DFT results

Compound; System; Method; Remark; Quadrupole coupling C_Q of ¹⁷O [MHz]
low-density non-crystalline InGaZnO₄ (mass density 5.24 g/cm³); O atom (bonded to 1 In, 1 Ga and 1 Zn at 1.86 to 2.09 Å), non-defective cell, melt-quench realization 5; r²SCAN with semicore states; "such values missed their lab check; a learned potential made the glass"; 5.88